## Mo5S6Se4 (Cm), sheet, 2 layers
HISS results
calculated band gap Eg: 1.7 eV

## LaMnO3 (Pnma), Ni substituting for Mn, 1 in 8
DFT (r2SCAN) results
unit-cell edge length a: 5.519 Å
cell length b: 7.796 Å
cell length c: 5.533 Å
⟨dNN⟩ (dopant site, 6-fold coordination): 2.039 Å
relative change in mean atomic volume: -0.973 %

## triclinic SrBi2HfS4O2 (P1, triclinic)
BEEF-vdW results
calculated band gap Eg: 1.9 eV

## tetragonal NbFe4Pt5 (P4/mmm, tetragonal)
hybrid DFT (HSE06) results
calculated band gap Eg: 0.0 eV